Calculated properties

| Formula | Space group | Method | Result |
|---|---|---|---|
| ScHf₅N₅ | C2/m, #12 | r2SCAN | plasma frequency 4.10 eV; rms Fermi velocity 4.76 ×10⁵ m/s; resistivity times mean free path 16.2 ×10⁻¹⁶ Ω m²; lowest plasma frequency 3.82 eV; highest plasma frequency 4.40 eV; resistivity times mean free path along best axis 14.7 ×10⁻¹⁶ Ω m² |
| Mo3Rh5 | Amm2 | r2SCAN | plasma frequency 4.18 eV; rms Fermi velocity 3.36 ×10⁵ m/s; resistivity times mean free path 10.9 ×10⁻¹⁶ Ω m²; lowest plasma frequency 3.39 eV; highest plasma frequency 4.54 eV; resistivity times mean free path along best axis 9.39 ×10⁻¹⁶ Ω m² |
| NiAu₂GaO₄ | P3̄m1, #164 | r2SCAN+U | plasma frequency 2.54 eV; rms Fermi velocity 2.94 ×10⁵ m/s; resistivity times mean free path 27.0 ×10⁻¹⁶ Ω m²; lowest plasma frequency 0.79 eV; highest plasma frequency 3.06 eV; resistivity times mean free path along best axis 19.5 ×10⁻¹⁶ Ω m² |
| HfNbIn₂ | P4/mmm, #123 | r2SCAN | plasma frequency 4.63 eV; rms Fermi velocity 6.17 ×10⁵ m/s; resistivity times mean free path 15.1 ×10⁻¹⁶ Ω m²; lowest plasma frequency 4.17 eV; highest plasma frequency 4.84 eV; resistivity times mean free path along best axis 14.5 ×10⁻¹⁶ Ω m² |
| LaCo₃Ni₂ | P6/mmm, #191 | r2SCAN | plasma frequency 4.29 eV; rms Fermi velocity 3.33 ×10⁵ m/s; resistivity times mean free path 10.6 ×10⁻¹⁶ Ω m²; spin polarisation of current 20 % |
| CaTi₂Rh₂ | I4/mmm, #139 | r2SCAN | plasma frequency 2.93 eV; rms Fermi velocity 2.71 ×10⁵ m/s; resistivity times mean free path 17.4 ×10⁻¹⁶ Ω m²; lowest plasma frequency 2.93 eV; highest plasma frequency 2.94 eV; resistivity times mean free path along best axis 16.7 ×10⁻¹⁶ Ω m² |
| MgPd5Te | P4/mmm | r2SCAN | plasma frequency 3.35 eV; rms Fermi velocity 4.83 ×10⁵ m/s; resistivity times mean free path 25.3 ×10⁻¹⁶ Ω m²; lowest plasma frequency 2.96 eV; highest plasma frequency 4.03 eV; resistivity times mean free path along best axis 21.7 ×10⁻¹⁶ Ω m² |
| Sc₄CoAu₃ | P4/mmm, #123 | r2SCAN | plasma frequency 5.02 eV; rms Fermi velocity 5.90 ×10⁵ m/s; resistivity times mean free path 12.2 ×10⁻¹⁶ Ω m²; lowest plasma frequency 3.94 eV; highest plasma frequency 5.48 eV; resistivity times mean free path along best axis 10.2 ×10⁻¹⁶ Ω m² |